Simulation summary

[DFT-r2SCAN] cubic MnNi₂Li (space group Fm3̄m, no. 225) (remark: without LO-TO splitting): highest phonon wavenumber at q = 0 (without LO–TO splitting) = 477 1/cm
[PET-OMAD-S (machine-learned potential)] rhombohedral In₂ScBN₄ (space group R3m, no. 160) (remark: without LO-TO splitting): highest phonon wavenumber at q = 0 (without LO–TO splitting) = 1167 1/cm
[DFT-r2SCAN] hexagonal VCrCo₆ (space group P6̄m2, no. 187) (remark: without LO-TO splitting): highest phonon wavenumber at q = 0 (without LO–TO splitting) = 321 1/cm
[PET-OMat-S (machine-learned potential)] NaAlSTe (space group I212121) (remark: without LO-TO splitting): highest phonon wavenumber at q = 0 (without LO–TO splitting) = 416 1/cm